Calculated properties

monoclinic CoGe (C2/m), (100) surface, 5.7 Å film / PBEsol / vacuum work function 4.53 eV
L12 PtNi3 (#221), (111) surface, 4.2-Å-thick slab / PBE / vacuum work function 5.19 eV
SnTiS2TeSe, atomically thin sheet / HSEsol (remark: doubtful: this k-mesh is coarse for a metal) / vacuum work function 5.70 eV
C40 NbSi2, (0001) surface, 8.8-Å-thick slab / r2SCAN / vacuum work function 4.01 eV [experiment: NbSi2 (P6222): work function = 4.18 eV (298 K)]
NiSi, slab cut parallel to the (001) plane, thickness ~11 Å, Pt replacing the outermost Ni atoms / PBE / vacuum work function 4.60 eV
CuNd2O4 (#139), (100) surface, 5.8-Å-thick slab / PBEsol / vacuum work function 3.33 eV
NbZrHfS6 (#8), atomically thin sheet, thickness of 2 layers / PBE+D3(BJ) / vacuum work function 5.45 eV
SnHgNa2 (#216), (110) surface, 7.6-Å-thick slab / PBEsol / vacuum work function 2.53 eV